Na3La2CeS6 in C2/m was studied in r²SCAN+rVV10, where its electron mass (normal to the ab plane) equals 0.77 m_e, its electron mass (along a) equals 0.98 m_e and its electron mass (along b) equals 0.99 m_e.
Within r2SCAN meta-GGA, VFeB3 in Cmcm is found to have an absorption of a small sphere in water (400 to 700 nm) of 13 μm²/μm³ and an absorption of a small sphere in water (700 to 1350 nm) of 4.4 μm²/μm³.
tetragonal Zr2MnPd in #123 was studied in r²SCAN + SOC, where its spin magnetisation equals 0.28 T.
tetragonal NbCoAl5 in #123 was studied in r2SCAN meta-GGA, where its states at the Fermi level per eV per atom of its element (Nb 4d) equals 1.13, its states at the Fermi level per eV per atom of its element (Co 3d) equals 0.46 and its states at the Fermi level per eV per atom of its element (Al 3p) equals 0.21.
Within HSE06 hybrid DFT, K2PbMnBr6 in R-3 is found to have a calculated band gap of 3.88 eV.
Within HSE06 hybrid DFT, orthorhombic Sr2USe4 in #55 is found to have a calculated band gap of 2.38 eV.
rhombohedral SrPd2Bi in #166 was studied in r²SCAN+rVV10, where its unscreened plasma energy of free electrons equals 4.57 eV, its least unscreened plasma energy over polarisations equals 1.96 eV, its lowest plasmon equals 10.37 eV, its plasmonic quality −ε1/ε2 at 633 nm equals 0.41, its sunlight absorbed by an opaque piece equals 47 % and its daylight through a 10 nm film equals 48 %.
Within r²SCAN shifted to the HSE06 gap, monoclinic SrP2O6 in #14 is found to have a refractive index at 589 nm (perpendicular to the bc plane) of 1.56, a refractive index at 589 nm (along b) of 1.58 and a refractive index at 589 nm (along c) of 1.60. In the lab, SrP2O6 (amorphous) shows a refractive index of 1.5614 (at 546 nm, metaphosphate glass).
rhombohedral Ca3PtO6 in #148 was studied in r2SCAN meta-GGA, where its magnetic moment equals 0.20 μB/atom.
Within r2SCAN meta-GGA, monoclinic Ba3HfTa4O15 in #7 is found to have a nearest neighbours (Ta–O) of 1.89 Å, a nearest neighbours (Hf–O) of 2.02 Å and a nearest neighbours (Ba–O) of 2.70 Å.
monoclinic Ag2PbIrCl8 in #10 was studied in r²SCAN+rVV10, where its volume equals 24.1 Å³/atom.
tetragonal CrAu8 in #139 was studied in r2SCAN meta-GGA, where its states at the Fermi level equals 0.29 per eV per atom.
C12H40As2Mn3N8S8 in P-1 was studied in r²SCAN + SOC, where its magnetic anisotropy constant equals 0.026 MJ/m³ and its magnetic anisotropy energy equals 0.042 meV per magnetic atom.
Within r2SCAN meta-GGA, LaPdBN in P4/nmm is found to have a shear modulus of 63.6 GPa, a Young's modulus of 167 GPa, a Poisson ratio of 0.31, a density of 7.74 g/cm³, a hydrostatic bulk modulus of 150 GPa and a universal anisotropy index of 0.57.
tetragonal ScMg2Ni in #139 was studied in r2SCAN meta-GGA, where its permittivity at 633 nm (ε1) equals -3.6 and its permittivity at 633 nm (ε2) equals 12.
monoclinic Sc2Hf3Zr2 in #12 was studied in r2SCAN meta-GGA, where its nearest neighbours (Sc–Sc) equals 2.81 Å, its nearest neighbours (Sc–Hf) equals 2.98 Å and its nearest neighbours (Hf–Zr) equals 3.04 Å.
Within r2SCAN meta-GGA, hexagonal SrLa2Ag6 in #191 is found to have a mean Bader charge (Sr) of 1.37 e, a mean Bader charge (La) of 1.49 e and a mean Bader charge (Ag) of -0.73 e.
Within HSE06 hybrid DFT, MnV(PO4)2 in P21/m is found to have a sizes of the largest moments within atomic spheres (Mn) of 4.13 μB and a sizes of the largest moments within atomic spheres (V) of 0.83 μB.
Within r2SCAN meta-GGA, tetragonal Sr2TcO4 in #139 is found to have an electrons per atom (filled shells, Tc 4d) of 4.8, a band centre from the valence band top (filled shells, Tc 4d) of -3.85 eV, an electrons per atom (filled shells, O 2p) of 5.1 and a band centre from the valence band top (filled shells, O 2p) of -3.81 eV.
orthorhombic MgPtSn in #62 was studied in r2SCAN meta-GGA, where its absorption of a small sphere in water (400 to 700 nm) equals 17 μm²/μm³ and its absorption of a small sphere in water (700 to 1350 nm) equals 5.2 μm²/μm³.
Within r²SCAN+rVV10, triclinic C24H28F10N2O6 in #2 is found to have a mean Bader charge (C) of 0.56 e, a mean Bader charge (H) of 0.09 e, a mean Bader charge (O) of -1.13 e, a mean Bader charge (N) of -1.23 e and a mean Bader charge (F) of -0.68 e.
tetragonal Hf2CoRh in #123 was studied in r2SCAN meta-GGA, where its electrons per atom (filled shells, Hf 5d) equals 3.0, its band centre from the Fermi level (filled shells, Hf 5d) equals -2.88 eV, its electrons per atom (filled shells, Co 3d) equals 7.7, its band centre from the Fermi level (filled shells, Co 3d) equals -2.56 eV, its electrons per atom (filled shells, Rh 4d) equals 8.2 and its band centre from the Fermi level (filled shells, Rh 4d) equals -3.57 eV.
Within r2SCAN meta-GGA, Cr9Ru4 in R-3m is found to have a states at the Fermi level of 0.76 per eV per atom.
monoclinic LaCuSe2 in #10 was studied in r²SCAN+rVV10, where its hole mass (at 13° from c) equals 0.72 m_e, its hole mass (along b) equals 0.90 m_e and its hole mass (at 13° from the normal to the bc plane) equals 1.3 m_e.